First-principles data

Task: estimate the GAM result for a Sn_Ti center in ZrTi2N [No. 65] (on 1 of 18 sublattice sites).
Answer: electronic density of states near the Fermi level (within about 0.4 eV) 0.632 states/eV per atom

Q: What does WC give for Hf2WTiO8 [No. 35]?
A: The electronic density of states near the Fermi level (within about 0.4 eV) is 0.355 states/eV per atom, the spin polarization near E_F is 60.22 % and the largest local magnetic moment (spin contribution) is 1.027 μ_B.

Task: estimate the DFT-PBEsol result for a Hf_V^× center in HfTa2VC3 [No. 160] (28-atom host supercell).
Answer: electronic density of states near the Fermi level (within about 0.4 eV) 0.548 states/eV per atom

Q: What does DFT-r2SCAN give for a Zn_Mo center (site 1 of 2) in MoN [No. 194] (on 1 of 16 sublattice sites)?
A: The electronic density of states near the Fermi level (within about 0.4 eV) is 0.354 states/eV per atom.

Q: What does DFT-r2SCAN give for Bi substituting for Ge in Sc4Ge2O [I4/mmm] (1 in 10)?
A: The electronic density of states near the Fermi level (within about 0.4 eV) is 0.750 states/eV per atom.

Q: What does MS-PBEl give for PbPdO2 [Imma] (remark: doubtful: the average over energy may be far from the value at the Fermi level itself, and can even change the other way)?
A: The electronic density of states near the Fermi level (within about 0.4 eV) is 0.060 states/eV per atom.

Q: What does DFT-r2SCAN give for a C_i^× center in TiVCSi [No. 25] (32-atom host supercell) (remark: doubtful: the average over energy may be far from the value at the Fermi level itself, and can even change the other way)?
A: The electronic density of states near the Fermi level (within about 0.4 eV) is 0.539 states/eV per atom.

Q: What does DFT-PBEsol give for a Cu_Pd^× center (13-fold site) in Pd6Cu2Ge [No. 189] (27-atom host supercell)?
A: The electronic density of states near the Fermi level (within about 0.4 eV) is 0.567 states/eV per atom.

Task: estimate the DFT-PBEsol result for a Pd_Rh center in Ir4Rh [No. 12] (on 1 of 6 sublattice sites).
Answer: electronic density of states near the Fermi level (within about 0.4 eV) 1.004 states/eV per atom

Q: What does DFT-PBEsol give for a neutral Pt-on-Te antisite in PtSnTe [Pca21] (24-atom cell)?
A: The electronic density of states near the Fermi level (within about 0.4 eV) is 0.206 states/eV per atom.

Task: estimate the r2SCAN+rVV10 result for Ni substituting for Pt in PtPdF5 [C2/c] (1 in 4).
Answer: electronic density of states near the Fermi level (within about 0.4 eV) 0.205 states/eV per atom, spin polarization near E_F 2.22 %, cell spin magnetic moment 1.998 μ_B and largest local magnetic moment (spin contribution) 1.700 μ_B

Q: What does r2SCAN-L give for Mg3ZrPt2 [No. 26]?
A: The electronic density of states near the Fermi level (within about 0.4 eV) is 0.518 states/eV per atom.

Task: estimate the vdW-DF2 result for a Pt_Pd^× center in Ti2Pt3Pd3 [No. 194] (48-atom host supercell).
Answer: electronic density of states near the Fermi level (within about 0.4 eV) 0.477 states/eV per atom

Task: estimate the AM05 result for AuNiBi [No. 216].
Answer: electronic density of states near the Fermi level (within about 0.4 eV) 0.510 states/eV per atom

Q: What does TM give for Ta7WC4 [No. 6]?
A: The electronic density of states near the Fermi level (within about 0.4 eV) is 0.314 states/eV per atom.

Q: What does vdW-DF2 give for a Sn_Si center in ZrCo3Si2 [No. 191] (on 1 of 12 sublattice sites)?
A: The electronic density of states near the Fermi level (within about 0.4 eV) is 0.701 states/eV per atom.

Q: What does DFT-HSE06 give for a neutral Ge vacancy in Sr2Pd3Ge [R-3m] (24-atom cell)?
A: The electronic density of states near the Fermi level (within about 0.4 eV) is 0.300 states/eV per atom.

Task: estimate the DFT-r2SCAN result for an Al_Pt center in V7Pt [No. 229] (on 1 of 4 sublattice sites).
Answer: electronic density of states near the Fermi level (within about 0.4 eV) 1.177 states/eV per atom

Q: What does DFT-r2SCAN give for Ru5Pt4 [No. 139]?
A: The electronic density of states near the Fermi level (within about 0.4 eV) is 0.911 states/eV per atom.

Q: What does DFT-PBEsol give for a F_O center (site 2 of 3) in WPO5 [No. 15] (on 1 of 20 sublattice sites)?
A: The electronic density of states near the Fermi level (within about 0.4 eV) is 0.428 states/eV per atom.

Q: What does DFT-r2SCAN give for In4Ga4N7As [Pm]?
A: The electronic density of states near the Fermi level (within about 0.4 eV) is 0.054 states/eV per atom.

Task: estimate the HSE06+D3(BJ) result for a Te_Se^× center (site 2 of 5) in Hf4SSe5Te2 [No. 156] (36-atom host supercell).
Answer: electronic density of states near the Fermi level (within about 0.4 eV) 0.132 states/eV per atom

Q: What does r2SCAN+SOC give for AuCu3Sn2Bi2 [No. 156]?
A: The electronic density of states near the Fermi level (within about 0.4 eV) is 0.403 states/eV per atom.

Task: estimate the BLYP result for Sr2Cu4ZnSi3 [No. 21].
Answer: electronic density of states near the Fermi level (within about 0.4 eV) 0.401 states/eV per atom

Q: What does TASK give for MoVS3Se [No. 1]?
A: The electronic density of states near the Fermi level (within about 0.4 eV) is 0.458 states/eV per atom.

Q: What does DFT-PBEsol give for a Zn_Pt center (next to 4 Co and 8 Pt) in CoPt3 [No. 47] (x_Zn = 8.33%)?
A: The electronic density of states near the Fermi level (within about 0.4 eV) is 1.158 states/eV per atom, the spin polarization near E_F is -33.80 %, the cell spin magnetic moment is 10.82 μ_B and the largest local magnetic moment (spin contribution) is 1.934 μ_B.

Task: estimate the OFR2 result for a V_Ga^× center in CaGaSn [No. 194] (36-atom host supercell).
Answer: electronic density of states near the Fermi level (within about 0.4 eV) 0.214 states/eV per atom

Q: What does r2SCAN+rVV10 give for an Al_Ru^× center (next to 9 Al, 4 Cu and 1 Ru) in Ru3CuAl6 [No. 38] (30-atom host supercell)?
A: The electronic density of states near the Fermi level (within about 0.4 eV) is 0.247 states/eV per atom.

Task: estimate the DFT-PBEsol result for Se substituting for P in Ca2Cu4Si3P [P4mm] (1 in 4).
Answer: electronic density of states near the Fermi level (within about 0.4 eV) 0.253 states/eV per atom

Task: estimate the AM05 result for vanadium substituting for Ti in MgTiCu4In2 [No. 123] (on 1 of 4 sublattice sites).
Answer: electronic density of states near the Fermi level (within about 0.4 eV) 0.389 states/eV per atom

Task: estimate the DFT-PBEsol result for CaMgCu2P2 [P-3m1].
Answer: electronic density of states near the Fermi level (within about 0.4 eV) 0.104 states/eV per atom

Q: What does WC give for a P_O center (site 3 of 8) in NbTi3O8 [No. 8] (on 1 of 24 sublattice sites)?
A: The electronic density of states near the Fermi level (within about 0.4 eV) is 0.407 states/eV per atom.